DFT results

amorphous InGaZnO4, O atom (bonded to 2 In, 1 Ga and 1 Zn; to 1 In, 1 Ga and 1 Zn without the defect; 3.30 Å from the defect) at interstitial H (charge -1; as a hydroxyl; nearest metals Ga at 2.2 Å, Zn at 2.4 Å, Ga at 2.4 Å, In at 2.9 Å and Ga at 3.0 Å) by HSE06 on r2SCAN geometries (remark: such values missed their lab check; a learned potential made the glass; metals trap two of the electrons, and in HSE06 such forms are almost never as stable as charge +1; includes a lasting rearrangement of the glass) → ¹⁷O quadrupole coupling constant (C_Q) 2.39 MHz
amorphous In-Ga-Zn oxide (In:Ga:Zn = 1:2:1), O atom (bonded to 2 In, 1 Ga and 1 Zn; to 1 In, 1 Ga and 1 Zn without the defect; 2.42 Å from the defect) at an O vacancy holding one H (charge +1; as H on metal; the missing O was bonded to 1 In, 2 Ga and 1 Zn; nearest metals Zn at 1.9 Å, In at 2.0 Å, Ga at 2.4 Å, Ga at 2.9 Å and Ga at 3.2 Å) by DFT (r2SCAN) (remark: such values missed their lab check; a learned potential made the glass; includes a lasting rearrangement of the glass) → ¹⁷O quadrupole coupling constant (C_Q) -2.69 MHz, asymmetry parameter η of the electric field gradient tensor 0.66
amorphous In-Ga-Zn-O (In:Ga:Zn = 5:1:3), O atom (bonded to 1 In and 3 Zn; 3.78 Å from the defect) at interstitial H (charge -1; as H on metal; nearest metals In at 1.8 Å, In at 2.3 Å, In at 2.4 Å, Zn at 2.7 Å and In at 3.4 Å) by DFT (r2SCAN) (remark: such values missed their lab check; a learned potential made the glass; usually not the lowest form at this charge; includes a lasting rearrangement of the glass) → ¹⁷O quadrupole coupling constant (C_Q) 2.55 MHz, asymmetry parameter η of the electric field gradient tensor 0.31
amorphous In-Ga-Zn-O (In:Ga:Zn = 2:1:1), O atom (bonded to 3 In and 1 Zn; 2.71 Å from the defect) at interstitial H (charge -1; as a hydroxyl; nearest metals In at 2.6 Å, Zn at 2.6 Å, In at 2.6 Å, In at 2.6 Å and Zn at 2.7 Å) by HSE06 on r2SCAN geometries (remark: such values missed their lab check; a learned potential made the glass; it may ionize in a larger cell; metals trap two of the electrons, and in HSE06 such forms are almost never as stable as charge +1) → ¹⁷O quadrupole coupling constant (C_Q) 2.76 MHz
amorphous In-Ga-Zn-O (In:Ga:Zn = 3:1:2), O atom (bonded to 3 In and 1 Zn at 1.91 to 2.29 Å), defect-free, quenched sample 3 by HSE06 on r2SCAN geometries (remark: such values missed their lab check; a learned potential made the glass) → ¹⁷O quadrupole coupling constant (C_Q) -1.69 MHz
Ga2O3 in the amorphous phase, O atom (bonded to 3 Ga; 3.41 Å from the defect) at an O vacancy holding two H (charge 0; as two H on metals; the missing O was bonded to 3 Ga; nearest metals Ga at 1.6 Å, Ga at 1.8 Å, Ga at 2.7 Å, Ga at 2.8 Å and Ga at 3.4 Å) by DFT (r2SCAN) (remark: such values missed their lab check; a learned potential made the glass) → ¹⁷O quadrupole coupling constant (C_Q) 5.00 MHz, asymmetry parameter η of the electric field gradient tensor 0.49
amorphous In-Ga-Zn-O (In:Ga:Zn = 2:2:1), O atom (bonded to 3 In and 1 Zn at 2.15 to 2.23 Å), defect-free, quenched sample 7 by DFT (r2SCAN) (remark: such values missed their lab check; a learned potential made the glass) → ¹⁷O quadrupole coupling constant (C_Q) 2.15 MHz, asymmetry parameter η of the electric field gradient tensor 0.76
non-crystalline In-Ga oxide of metal composition In:Ga = 1:1, O atom (bonded to 1 In and 2 Ga at 1.82 to 2.19 Å), defect-free, quenched sample 1 by DFT (r2SCAN) (remark: such values missed their lab check; a learned potential made the glass) → ¹⁷O quadrupole coupling constant (C_Q) 6.79 MHz, asymmetry parameter η of the electric field gradient tensor 0.20
amorphous In-Ga-Zn-O (In:Ga:Zn = 1:1:4), O atom (bonded to 1 Ga and 3 Zn; 3.34 Å from the defect) at interstitial H (charge -1; as a hydroxyl; nearest metals Ga at 2.4 Å, Zn at 2.5 Å, Zn at 2.6 Å, Ga at 2.8 Å and Ga at 3.0 Å) by LAK on r2SCAN geometries (remark: such values missed their lab check; a learned potential made the glass; it may ionize in a larger cell; metals trap two of the electrons, and in HSE06 such forms are almost never as stable as charge +1) → ¹⁷O quadrupole coupling constant (C_Q) -3.82 MHz
amorphous In-Ga-Zn oxide (In:Ga:Zn = 5:1:6), O atom (bonded to 1 In, 1 Ga and 2 Zn; 2.64 Å from the defect) at an O vacancy holding one H (charge -1; as H on metal; the missing O was bonded to 1 In, 1 Ga and 2 Zn; nearest metals Zn at 1.9 Å, Ga at 1.9 Å, In at 2.2 Å, Zn at 2.3 Å and Zn at 3.4 Å) by DFT (r2SCAN) (remark: such values missed their lab check; a learned potential made the glass; it may ionize in a larger cell; metals trap two of the electrons, and in HSE06 such forms are almost never as stable as charge +1) → ¹⁷O quadrupole coupling constant (C_Q) -2.68 MHz, asymmetry parameter η of the electric field gradient tensor 0.69
amorphous In2O3, O atom (bonded to 4 In; 2.59 Å from the defect) at an O vacancy holding two H (charge +2; as one H on metal and a hydroxyl; the missing O was bonded to 4 In; nearest metals In at 2.0 Å, In at 2.3 Å, In at 2.4 Å, In at 3.0 Å and In at 3.7 Å) by DFT (r2SCAN) (remark: such values missed their lab check; a learned potential made the glass) → ¹⁷O quadrupole coupling constant (C_Q) -3.06 MHz, asymmetry parameter η of the electric field gradient tensor 0.36
amorphous In-Ga-Zn-O (In:Ga:Zn = 4:1:1), O atom (bonded to 3 In and 1 Zn; 3.33 Å from the defect) at an O vacancy (charge 0; the missing O was bonded to 4 In; nearest metals In at 1.7 Å, In at 1.9 Å, In at 2.4 Å, In at 2.7 Å and In at 3.5 Å) by LAK on r2SCAN geometries (remark: such values missed their lab check; a learned potential made the glass; the sign means little, as η is near 1) → ¹⁷O quadrupole coupling constant (C_Q) -1.25 MHz
amorphous In-Ga-Zn-O (In:Ga:Zn = 3:1:1), O atom (bonded to 2 In, 1 Ga and 1 Zn; 4.00 Å from the defect) at interstitial H (charge +1; as a hydroxyl; nearest metals In at 2.5 Å, Zn at 2.6 Å, In at 2.8 Å, In at 2.8 Å and Zn at 2.8 Å) by DFT (r2SCAN) (remark: such values missed their lab check; a learned potential made the glass; includes a lasting rearrangement of the glass) → ¹⁷O quadrupole coupling constant (C_Q) 2.37 MHz, asymmetry parameter η of the electric field gradient tensor 0.49
non-crystalline Ga-Zn oxide of metal composition Ga:Zn = 1:1, O atom (bonded to 2 Ga and 1 Zn; 2.79 Å from the defect) at an O vacancy holding one H (charge -1; as H on metal; the missing O was bonded to 2 Ga and 2 Zn; nearest metals Ga at 1.3 Å, Zn at 1.8 Å, Zn at 2.1 Å, Zn at 3.2 Å and Zn at 3.4 Å) by HSE06 on r2SCAN geometries (remark: such values missed their lab check; a learned potential made the glass; metals trap two of the electrons, and in HSE06 such forms are almost never as stable as charge +1; the sign means little, as η is near 1) → ¹⁷O quadrupole coupling constant (C_Q) 4.87 MHz